First-principles data

formula  system  method  remark  result
atomic hydrogen on the bare Ru(10-10) surface  1.09 adsorbates per nm²  RPBE  the same calculation in r2SCAN+rVV10 missed its lab check  energy of adsorption, negative when adsorption is favorable -2.71 eV; adsorption energy relative to ½ H2 -0.42 eV
AlMe3 adsorbed on bare β-Si3N4(0001)  adsorbed as the whole molecule, 0.67 per square nanometre  CCSD(T)-corrected RPA+rSE//r2SCAN+rVV10  not checked against measurements; counts from the monomer, though the vapour can be largely dimers; the surface is metastable, as it has a lower form; at best metastable, as a reacted form is lower in r2SCAN+rVV10  energy of adsorption, negative when adsorption is favorable -2.79 eV
atomic Cl adsorbed on bare Si(111), with adatoms and rest atoms (2×2)  0.65 adsorbates per nm²  r2SCAN+rVV10  this method missed its lab check; the gap nearly closes, so it's sensitive to the cell and method  energy of adsorption, negative when adsorption is favorable -4.03 eV; adsorption energy relative to ½ Cl2 -2.72 eV
Si3H8-adsorbed α-cristobalite SiO2 (101) surface, 4.9 single silanol groups/nm²  adsorbed as the whole molecule, 0.61 per square nanometre  r2SCAN+rVV10  this method missed its lab check  energy of adsorption, negative when adsorption is favorable -0.48 eV
MoCl5 on H-precovered Mo(110) (10.7 H/nm²)  surface cell area 1.12 nm²  rev-vdW-DF2  this method missed its lab check on clean surfaces; the layer rearranges into a higher form than its reference, and a lower one may exist; an adsorbed state may be short-lived; it may split as it lands; a ligand has nearly left the adsorbed molecule  Ead (negative = bound) -4.79 eV; ΔE_ads relative to the clean surface (positive = weaker adsorption) 1.54 eV
SiH3Cl/Ge(100) adsorption system, bare p(2×2) substrate with buckled dimers  adsorbed as the whole molecule, 0.78 per square nanometre  rev-vdW-DF2//r2SCAN+rVV10  the same calculation in r2SCAN+rVV10 missed its lab check; at best metastable, as a reacted form is lower in r2SCAN+rVV10  energy of adsorption, negative when adsorption is favorable -0.39 eV
bis(N,N'-diisopropylacetamidinato)iron adsorbed on hydroxylated α-Al2O3(0001), with 15.3 bridging OH per nm²  adsorbed as the whole molecule, 0.73 per square nanometre  rev-vdW-DF2//r2SCAN+rVV10  not checked against measurements  energy of adsorption, negative when adsorption is favorable -1.06 eV
Hf(OEt)4 adsorbed on TiN(111), with a full layer of O in the places of the next N, and H on one O in three  adsorbed as the whole molecule, 0.62 per square nanometre  vdW-DF2  not checked against measurements; an idealized termination; counts from the monomer, though the vapour can be largely dimers; at best metastable, as a reacted form is lower in r2SCAN+rVV10  energy of adsorption, negative when adsorption is favorable -2.00 eV
HMe-amd adsorbed on Cu(111)  HMe-amd: N,N'-dimethylacetamidine  rev-vdW-DF2  this method missed its lab check  Ead (negative = bound) -1.00 eV; ΔEf (vs. CH4(g), NH3(g), H2(g)) 3.55 eV
atomic F on I-precovered Rh(111) (4.0 I/nm²)  surface cell area 1.01 nm²  r2SCAN+rVV10//rev-vdW-DF2  the same calculation in rev-vdW-DF2 missed its lab check on clean surfaces; the slab's lower magnetic state isn't used  Ead (negative = bound) -3.68 eV; ΔE_ads relative to the clean surface (positive = weaker adsorption) 0.07 eV
SiH4 adsorbate on non-crystalline InGaZnO4 with an areal density of 6.9 OH groups per nm²  adsorbed as the whole molecule, 0.86 per square nanometre  r2SCAN+rVV10 in VASP  not checked against measurements; one small patch, and a learned potential made the glass; the surface is metastable, as it has a lower form  energy of adsorption, negative when adsorption is favorable -0.37 eV
pyridine adsorbed on fluorinated rutile TiO2(110), with 5.2 terminal F and 5.2 bridging F per nm²  coverage 0.87 per nm², intact  rev-vdW-DF2//r2SCAN+rVV10  not checked against measurements; depends on the slab's thickness; the surface is metastable, as it has a lower form  energy of adsorption, negative when adsorption is favorable -0.62 eV